[DFT-PBEsol] potassium sodium magnesium telluride KNaMgTe2 (space group I-4m2): volume = 33.0 Å³ per atom
[MACE-MPA-0 (machine-learned potential)] Ag2 Ge1 Hg1 Te4 (space group I-4), -0.75% biaxial strain in the (001) plane: volume = 33.6 Å³ per atom
[HISS] Pt-Ag-Au compound Pt2AgAu (space group P2/m): volume = 16.0 Å³ per atom
[vdW-DF-cx] F2 H4 K1 Na5 (space group Cmmm): volume = 15.5 Å³ per atom